Computed values

r2SCAN run on MgZn2-type TmRe2 finished: density = 16.56 g/cm³, decomposition energy ΔE_d (compound minus competing phases) = -236 meV per atom, density of states at the Fermi level = 0.66 per eV per atom
r2SCAN+D4 run on S5 Sb2 Ti1 in #12 finished: density = 3.82 g/cm³, decomposition energy ΔE_d (compound minus competing phases) = 77 meV per atom, density of states at the Fermi level = 0.07 per eV per atom